DFT results

compound & space group & functional & excess enthalpy over a mechanical mixture of Cm In5GaPSb5 and Cm In5GaPAs5 [meV atom⁻¹] \\
\hline
In5GaPSb2As3 & Cm & WC & 9.608 \\
AsGaIn5PSb4 & #8 & WC & 4.923 \\